Computed values

clean α-Al2O3(0001) slab, Cl atom (bonded to Al of the surface; Cl-surface Al 2.12 Å) of reacted SiH2Cl2 (split into SiH2 (on O) and 2 × Cl (on Al)), adsorbed at an areal density of 0.73/nm²; r2SCAN on r2SCAN+rVV10 geometries (remark: other products may be lower); ground-state Bader charge of Cl -0.80 e; Q_Bader of Cl (final state, incl. core-hole charge) 0.03 e; adsorbate Bader electron gain in the core-hole state (overstates charge transfer) 0.16
clean (111) surface of copper, Cl atom (bonded to Mo, and to Cu of the surface; one of 2 alike) of intact adsorbed MoCl5, adsorbed at an areal density of 1.14/nm²; r2SCAN on r2SCAN+rVV10 geometries; ground-state Bader charge of Cl -0.54 e
Ru(0001) with one hcp-bound O atom per four top-layer Ru atoms (2×2 periodicity), Cl atom (bonded to Ru of the surface; one of 3 alike) of reacted SnCl4 (split into Cl3Sn (on O and Ru) and Cl (on Ru)), adsorbed at an areal density of 0.99/nm²; r2SCAN on r2SCAN+rVV10 geometries (remark: other products may be lower); ground-state Bader charge of Cl -0.58 e; Q_Bader of Cl (final state, incl. core-hole charge) -0.02 e; adsorbate Bader electron gain in the core-hole state (overstates charge transfer) 0.54
TiN(111) with NH adsorbed at 100% of the lattice positions that the next N atoms would occupy, Cl atom (in ClMoO2; bonded to Mo; accepting 2 H bonds from N) of the adsorbed product of the step N-H* + MoO2Cl2 → N-MoO2Cl* + HCl, adsorbed at an areal density of 1.08/nm²; r2SCAN on r2SCAN+rVV10 geometries (remark: an idealized termination; the product may have lower forms); ground-state Bader charge of Cl -0.57 e; Q_Bader of Cl (final state, incl. core-hole charge) 0.02 e; adsorbate Bader electron gain in the core-hole state (overstates charge transfer) 0.68
dried amorphous SiO2, with strained, exposed Si and 1.4 free OH per nm², Cl atom (in CH3AlCl; bonded to Al; accepting an H bond from O) of reacted AlMe2Cl (split into CH3AlCl (on O) and CH3 (on Si)), coverage 0.69 per nm²; r2SCAN on r2SCAN+rVV10 geometries (remark: one small patch, and a learned potential made the glass; the surface is metastable, as it has a lower form; other products may be lower); ground-state Bader charge of Cl -0.80 e; Q_Bader of Cl (final state, incl. core-hole charge) 0.02 e; adsorbate Bader electron gain in the core-hole state (overstates charge transfer) 0.10
clean RuAl(110) slab, Cl atom (bonded to Si; one of 2 alike) of intact adsorbed Si2Cl6, adsorbed at an areal density of 1.00/nm²; r2SCAN on r2SCAN+rVV10 geometries (remark: at best metastable, as a reacted form is lower); ground-state Bader charge of Cl -0.73 e
clean (111) surface of iridium, Cl atom (bonded to Al) of intact adsorbed AlMeCl2, adsorbed at an areal density of 0.98/nm²; r2SCAN on r2SCAN+rVV10 geometries; ground-state Bader charge of Cl -0.79 e; Q_Bader of Cl (final state, incl. core-hole charge) -0.03 e; adsorbate Bader electron gain in the core-hole state (overstates charge transfer) 0.49
clean monoclinic HfO2(001) surface, Cl atom (bonded to Mo) of intact adsorbed MoO2Cl2, adsorbed at an areal density of 0.95/nm²; r2SCAN on r2SCAN+rVV10 geometries (remark: the surface is metastable, as it has a lower form; partly dissociated, with a bond stretched by over 18%; at best metastable, as a reacted form is lower; a bond of the surface opens); ground-state Bader charge of Cl -0.44 e; Q_Bader of Cl (final state, incl. core-hole charge) 0.13 e; adsorbate Bader electron gain in the core-hole state (overstates charge transfer) 0.29
Si(100)-(2×1), with one Cl on each dimer atom, surface Cl atom (bonded to Si; 1.1 Å below the adsorbate-free surface's top heavy atom) beside intact adsorbed imidazole, coverage 0.85 per nm²; r2SCAN on r2SCAN+rVV10 geometries (remark: a bond of the surface opens); ground-state Bader charge of Cl -0.70 e; Q_Bader of Cl (final state, incl. core-hole charge) -0.05 e